the aqueous cleavage of the Hf-O bond of HfF3-OSi(OH)3 (a cluster model of a silicate of Hf) by HCl, 3 further explicit waters, etchant at 1 mol/L, its parts already together, an alternative to the lowest path found, a path on which the metal first binds the new group by LC-ωPBE-D3(BJ)/SMD//B3LYP-D4 (remark: this method missed its lab check; the metal has fewer neighbors than in many solids, so may react far more easily than its film; the metal may hold too few waters; ωB97M-V's barriers on metals are below measured ones; forms with a further bridge, which can be much lower, were left out) => Gibbs free energy barrier at 25 °C (largest rise from the reactants or any preceding minimum) 41.1 kJ/mol
the aqueous cleavage of the Ge-O bond of Ge(OH)3-OSiH3 (a cluster model of SiGe's oxide) by water, 3 further explicit waters, in pure water, associative path by r2SCAN-D4/SMD//B3LYP-D4 (remark: this method missed its lab check) => Gibbs free energy barrier at 25 °C (largest rise from the reactants or any preceding minimum) 37.4 kJ/mol, log10 of the per-bond transition state theory rate in s⁻¹ at 25 °C in pure H2O 6.2